Simulation summary

[BEEF-vdW] Mo2NbRu2Cu in P4mm: calculated band gap = 0.0 eV
[PET-OMat-S (machine-learned potential)] NaNdSe2 in R-3m: formation energy = -1.7 eV per atom
[HSE] MoW3Te8 in P-6m2 (remark: doubtful: it includes the strain energy of another functional's geometry): energy of mixing from MoTe2 and WTe2 in the P-6m2 structure = -1.123 meV/atom
[HSE] BaAgSn in P-6m2: bulk modulus = 36 GPa